HSE gives GeSiO₄ in P222₁, #17 (lattice parameters set to SnSiO₄ values) a theoretical lowest direct band-gap energy E_dir of 5.624 eV.
BLYP predicts that InGaAl2P4 in I-4 has a cell volume per atom of 23 Å^3/atom.
HSE predicts that Al₃InP₃Sb in Amm2, #38 (lattice parameters set to GaAl₃P₃Sb values) has a theoretical electronic band gap of 0.3 eV.
r²SCAN predicts that VPd3Se4 in P-43m (on the lattice of VNi3Se4) has a minimum optical phonon frequency ω_min at the Γ point (imaginary modes negative) of 30.80 cm^-1.